First-principles data

LDA+U+SOC gives CmCd3O4 (space group Pm-3m) (remark: doubtful: it includes the strain energy of another functional's geometry) a formation energy with respect to the Fm-3m phases of curium monoxide and CdO of -76.74 meV per atom.